Pt₅PdNi₆ (Immm) / PET-OMat-S (machine-learned potential) / Voigt–Reuss–Hill shear modulus 81.39 GPa / VRH-averaged elastic modulus E 215.7 GPa / Poisson's ratio from the Hill-averaged bulk and shear moduli 0.325 / longitudinal wave velocity of the polycrystalline aggregate 4.589 km s⁻¹ / aggregate shear-wave velocity VS 2.335 km s⁻¹ / θD from elastic constants 328.9 K
cotunnite-type EuCl₂(010) surface, slab thickness = 8.8 Å / HSE06 / total magnetic moment per atom 2.3 μ_B/atom
4H-SnS₂, Lu-for-Sn substitution (Lu_Sn), 1 of 8 replaced / r²SCAN+D3(BJ) / a-axis lattice constant 3.700 Å / unit cell dimension c 11.52 Å / average bond length at the dopant site (6 nearest neighbors) 2.640 Å / atomic volume change ΔΩ/Ω0 -1.222 %
FeN₄(110) surface (P1̄), slab thickness = 3.6 Å / r2SCAN / γ_surf -0.8 J/m2
La₂CoAlO₆ (R3̄) / HISS (remark: doubtful) / directional harmonic mean hole mass ⟨1/mh*⟩⁻¹ 2.442 m_e
CuAlSTe (Cc) / r²SCANh / calculated largest spacing between adjacent energy levels near the Fermi level 2.508 eV / calculated gap between the highest occupied and lowest unoccupied levels 2.508 eV
arsenopyrite-type FeAsTe(010) surface, slab thickness = 6.0 Å / PBEsol / γ_surf 1.2 J/m2
RbMoTeO₆(112̄0) surface (P312), slab thickness = 10.7 Å / LDA (remark: doubtful: it includes the strain energy of another functional's geometry) / γ_surf 0.3 J/m2